(Al2O3)0.65(La2O3)0.35 glass
functional: r2SCAN+rVV10
remark: a learned potential made the glass
isochoric specific heat capacity from harmonic phonons at 100 K: 0.192 J g⁻¹ K⁻¹
isochoric specific heat capacity from harmonic phonons at 150 K: 0.293 J g⁻¹ K⁻¹
isochoric specific heat capacity from harmonic phonons at 200 K: 0.377 J g⁻¹ K⁻¹
isochoric specific heat capacity from harmonic phonons at 250 K: 0.442 J g⁻¹ K⁻¹
isochoric specific heat capacity from harmonic phonons at 300 K: 0.492 J g⁻¹ K⁻¹
isochoric specific heat capacity from harmonic phonons at 400 K: 0.560 J g⁻¹ K⁻¹

amorphous Fe70B25Nb5
functional: DFT-r2SCAN
remark: a learned potential made the glass
isochoric specific heat capacity from harmonic phonons at 500 K: 0.502 J g⁻¹ K⁻¹
isochoric specific heat capacity from harmonic phonons at 600 K: 0.512 J g⁻¹ K⁻¹

Ge35As5Se60 glass (at.%)
functional: r2SCAN+rVV10
remark: a learned potential made the glass
isochoric specific heat capacity from harmonic phonons at 500 K: 0.319 J g⁻¹ K⁻¹
isochoric specific heat capacity from harmonic phonons at 600 K: 0.321 J g⁻¹ K⁻¹

amorphous Ge29Ga28Te26Se17
functional: r2SCAN+rVV10
remark: a learned potential made the glass
isochoric specific heat capacity from harmonic phonons at 100 K: 0.201 J g⁻¹ K⁻¹
isochoric specific heat capacity from harmonic phonons at 150 K: 0.240 J g⁻¹ K⁻¹
isochoric specific heat capacity from harmonic phonons at 200 K: 0.258 J g⁻¹ K⁻¹
isochoric specific heat capacity from harmonic phonons at 250 K: 0.267 J g⁻¹ K⁻¹
isochoric specific heat capacity from harmonic phonons at 300 K: 0.273 J g⁻¹ K⁻¹
isochoric specific heat capacity from harmonic phonons at 400 K: 0.278 J g⁻¹ K⁻¹

W40Ni30B10P20 glass (at.%)
functional: DFT-r2SCAN
remark: a learned potential made the glass
isochoric specific heat capacity from harmonic phonons at 500 K: 0.241 J g⁻¹ K⁻¹
isochoric specific heat capacity from harmonic phonons at 600 K: 0.245 J g⁻¹ K⁻¹

As28Sb36Se36 glass (at.%)
functional: r2SCAN+rVV10
remark: a learned potential made the glass
isochoric specific heat capacity from harmonic phonons at 100 K: 0.201 J g⁻¹ K⁻¹
isochoric specific heat capacity from harmonic phonons at 150 K: 0.232 J g⁻¹ K⁻¹
isochoric specific heat capacity from harmonic phonons at 200 K: 0.246 J g⁻¹ K⁻¹
isochoric specific heat capacity from harmonic phonons at 250 K: 0.253 J g⁻¹ K⁻¹
isochoric specific heat capacity from harmonic phonons at 300 K: 0.257 J g⁻¹ K⁻¹
isochoric specific heat capacity from harmonic phonons at 400 K: 0.262 J g⁻¹ K⁻¹

amorphous Co59B30Fe11
functional: DFT-r2SCAN
remark: a learned potential made the glass
isochoric specific heat capacity from harmonic phonons at 100 K: 0.220 J g⁻¹ K⁻¹
isochoric specific heat capacity from harmonic phonons at 150 K: 0.324 J g⁻¹ K⁻¹
isochoric specific heat capacity from harmonic phonons at 200 K: 0.392 J g⁻¹ K⁻¹
isochoric specific heat capacity from harmonic phonons at 250 K: 0.438 J g⁻¹ K⁻¹
isochoric specific heat capacity from harmonic phonons at 300 K: 0.468 J g⁻¹ K⁻¹
isochoric specific heat capacity from harmonic phonons at 400 K: 0.505 J g⁻¹ K⁻¹

a-In2O3-GeO2-WO3 (molar ratio 34.2:38.9:26.8)
functional: r2SCAN+rVV10
remark: a learned potential made the glass
isochoric specific heat capacity from harmonic phonons at 100 K: 0.167 J g⁻¹ K⁻¹
isochoric specific heat capacity from harmonic phonons at 150 K: 0.240 J g⁻¹ K⁻¹
isochoric specific heat capacity from harmonic phonons at 200 K: 0.296 J g⁻¹ K⁻¹
isochoric specific heat capacity from harmonic phonons at 250 K: 0.338 J g⁻¹ K⁻¹
isochoric specific heat capacity from harmonic phonons at 300 K: 0.370 J g⁻¹ K⁻¹
isochoric specific heat capacity from harmonic phonons at 400 K: 0.413 J g⁻¹ K⁻¹

amorphous Si56Ca32Y12 oxide
functional: r2SCAN+rVV10
remark: a learned potential made the glass
isochoric specific heat capacity from harmonic phonons at 500 K: 0.837 J g⁻¹ K⁻¹
isochoric specific heat capacity from harmonic phonons at 600 K: 0.880 J g⁻¹ K⁻¹

amorphous Si29In20Te51
functional: r2SCAN+rVV10
remark: a learned potential made the glass
isochoric specific heat capacity from harmonic phonons at 100 K: 0.179 J g⁻¹ K⁻¹
isochoric specific heat capacity from harmonic phonons at 150 K: 0.208 J g⁻¹ K⁻¹
isochoric specific heat capacity from harmonic phonons at 200 K: 0.225 J g⁻¹ K⁻¹
isochoric specific heat capacity from harmonic phonons at 250 K: 0.235 J g⁻¹ K⁻¹
isochoric specific heat capacity from harmonic phonons at 300 K: 0.242 J g⁻¹ K⁻¹
isochoric specific heat capacity from harmonic phonons at 400 K: 0.249 J g⁻¹ K⁻¹

(Bi2O3)0.515(PbO)0.485 glass
functional: r2SCAN+rVV10
remark: a learned potential made the glass; the cells have voids
isochoric specific heat capacity from harmonic phonons at 100 K: 0.129 J g⁻¹ K⁻¹
isochoric specific heat capacity from harmonic phonons at 150 K: 0.165 J g⁻¹ K⁻¹
isochoric specific heat capacity from harmonic phonons at 200 K: 0.190 J g⁻¹ K⁻¹
isochoric specific heat capacity from harmonic phonons at 250 K: 0.207 J g⁻¹ K⁻¹
isochoric specific heat capacity from harmonic phonons at 300 K: 0.218 J g⁻¹ K⁻¹
isochoric specific heat capacity from harmonic phonons at 400 K: 0.232 J g⁻¹ K⁻¹

As30Te20Se50 glass (at.%)
functional: r2SCAN+rVV10
remark: a learned potential made the glass
isochoric specific heat capacity from harmonic phonons at 500 K: 0.281 J g⁻¹ K⁻¹
isochoric specific heat capacity from harmonic phonons at 600 K: 0.282 J g⁻¹ K⁻¹

(SnO2)0.693(In2O3)0.307 glass
functional: r2SCAN+rVV10
remark: a learned potential made the glass
isochoric specific heat capacity from harmonic phonons at 100 K: 0.158 J g⁻¹ K⁻¹
isochoric specific heat capacity from harmonic phonons at 150 K: 0.233 J g⁻¹ K⁻¹
isochoric specific heat capacity from harmonic phonons at 200 K: 0.291 J g⁻¹ K⁻¹
isochoric specific heat capacity from harmonic phonons at 250 K: 0.335 J g⁻¹ K⁻¹
isochoric specific heat capacity from harmonic phonons at 300 K: 0.366 J g⁻¹ K⁻¹
isochoric specific heat capacity from harmonic phonons at 400 K: 0.405 J g⁻¹ K⁻¹

Si58H42 glass (1.881 g/cc)
functional: r2SCAN+rVV10
remark: a learned potential made the glass
isochoric specific heat capacity from harmonic phonons at 100 K: 0.336 J g⁻¹ K⁻¹
isochoric specific heat capacity from harmonic phonons at 150 K: 0.521 J g⁻¹ K⁻¹
isochoric specific heat capacity from harmonic phonons at 200 K: 0.683 J g⁻¹ K⁻¹
isochoric specific heat capacity from harmonic phonons at 250 K: 0.812 J g⁻¹ K⁻¹
isochoric specific heat capacity from harmonic phonons at 300 K: 0.911 J g⁻¹ K⁻¹
isochoric specific heat capacity from harmonic phonons at 400 K: 1.04 J g⁻¹ K⁻¹

amorphous ZrO2-doped TiO2 (16 mol% ZrO2)
functional: r2SCAN+rVV10
remark: a learned potential made the glass
isochoric specific heat capacity from harmonic phonons at 500 K: 0.758 J g⁻¹ K⁻¹
isochoric specific heat capacity from harmonic phonons at 600 K: 0.787 J g⁻¹ K⁻¹

Si0.69B0.31O1.459N0.257 glass
functional: r2SCAN+rVV10
remark: a learned potential made the glass; the cells have voids
isochoric specific heat capacity from harmonic phonons at 100 K: 0.266 J g⁻¹ K⁻¹
isochoric specific heat capacity from harmonic phonons at 150 K: 0.416 J g⁻¹ K⁻¹
isochoric specific heat capacity from harmonic phonons at 200 K: 0.548 J g⁻¹ K⁻¹
isochoric specific heat capacity from harmonic phonons at 250 K: 0.663 J g⁻¹ K⁻¹
isochoric specific heat capacity from harmonic phonons at 300 K: 0.762 J g⁻¹ K⁻¹
isochoric specific heat capacity from harmonic phonons at 400 K: 0.918 J g⁻¹ K⁻¹

Ga26Ge40Se34 glass (at.%)
functional: r2SCAN+rVV10
remark: a learned potential made the glass
isochoric specific heat capacity from harmonic phonons at 100 K: 0.221 J g⁻¹ K⁻¹
isochoric specific heat capacity from harmonic phonons at 150 K: 0.272 J g⁻¹ K⁻¹
isochoric specific heat capacity from harmonic phonons at 200 K: 0.297 J g⁻¹ K⁻¹
isochoric specific heat capacity from harmonic phonons at 250 K: 0.310 J g⁻¹ K⁻¹
isochoric specific heat capacity from harmonic phonons at 300 K: 0.318 J g⁻¹ K⁻¹
isochoric specific heat capacity from harmonic phonons at 400 K: 0.326 J g⁻¹ K⁻¹

amorphous Hf58Sr29Al7Zr6 oxide
functional: r2SCAN+rVV10
remark: a learned potential made the glass
isochoric specific heat capacity from harmonic phonons at 100 K: 0.143 J g⁻¹ K⁻¹
isochoric specific heat capacity from harmonic phonons at 150 K: 0.207 J g⁻¹ K⁻¹
isochoric specific heat capacity from harmonic phonons at 200 K: 0.256 J g⁻¹ K⁻¹
isochoric specific heat capacity from harmonic phonons at 250 K: 0.291 J g⁻¹ K⁻¹
isochoric specific heat capacity from harmonic phonons at 300 K: 0.317 J g⁻¹ K⁻¹
isochoric specific heat capacity from harmonic phonons at 400 K: 0.350 J g⁻¹ K⁻¹

amorphous Hf56Ta44 oxide
functional: r2SCAN+rVV10
remark: a learned potential made the glass
isochoric specific heat capacity from harmonic phonons at 500 K: 0.330 J g⁻¹ K⁻¹
isochoric specific heat capacity from harmonic phonons at 600 K: 0.342 J g⁻¹ K⁻¹

(ZrO2)0.588(HfO2)0.282(La2O3)0.13 glass
functional: r2SCAN+rVV10
remark: a learned potential made the glass
isochoric specific heat capacity from harmonic phonons at 500 K: 0.422 J g⁻¹ K⁻¹
isochoric specific heat capacity from harmonic phonons at 600 K: 0.434 J g⁻¹ K⁻¹

(Al2O3)0.78(La2O3)0.22 glass
functional: r2SCAN+rVV10
remark: a learned potential made the glass
isochoric specific heat capacity from harmonic phonons at 100 K: 0.201 J g⁻¹ K⁻¹
isochoric specific heat capacity from harmonic phonons at 150 K: 0.320 J g⁻¹ K⁻¹
isochoric specific heat capacity from harmonic phonons at 200 K: 0.420 J g⁻¹ K⁻¹
isochoric specific heat capacity from harmonic phonons at 250 K: 0.501 J g⁻¹ K⁻¹
isochoric specific heat capacity from harmonic phonons at 300 K: 0.564 J g⁻¹ K⁻¹
isochoric specific heat capacity from harmonic phonons at 400 K: 0.651 J g⁻¹ K⁻¹

(HfO2)0.674(La2O3)0.163(SiO2)0.093(BaO)0.07 glass
functional: r2SCAN+rVV10
remark: a learned potential made the glass
isochoric specific heat capacity from harmonic phonons at 500 K: 0.345 J g⁻¹ K⁻¹
isochoric specific heat capacity from harmonic phonons at 600 K: 0.356 J g⁻¹ K⁻¹

amorphous Al72Si28 oxide
functional: r2SCAN+rVV10
remark: a learned potential made the glass
isochoric specific heat capacity from harmonic phonons at 500 K: 1.00 J g⁻¹ K⁻¹
isochoric specific heat capacity from harmonic phonons at 600 K: 1.06 J g⁻¹ K⁻¹

(In2O3)0.587(HfO2)0.413 glass
functional: r2SCAN+rVV10
remark: a learned potential made the glass
isochoric specific heat capacity from harmonic phonons at 100 K: 0.148 J g⁻¹ K⁻¹
isochoric specific heat capacity from harmonic phonons at 150 K: 0.215 J g⁻¹ K⁻¹
isochoric specific heat capacity from harmonic phonons at 200 K: 0.265 J g⁻¹ K⁻¹
isochoric specific heat capacity from harmonic phonons at 250 K: 0.302 J g⁻¹ K⁻¹
isochoric specific heat capacity from harmonic phonons at 300 K: 0.328 J g⁻¹ K⁻¹
isochoric specific heat capacity from harmonic phonons at 400 K: 0.361 J g⁻¹ K⁻¹